DFT results

MACE-MPA-0 (machine-learned potential) gives Zn2PbSe4 (I-4) an elastic stiffness constant C44 of 21.76 GPa, an isotropic Poisson ratio (VRH) of 0.299, a polycrystalline longitudinal sound velocity of 3.008 km s⁻¹, a S-wave velocity of the polycrystalline material of 1.611 km s⁻¹ and a ΘD (elastic) of 177.9 K.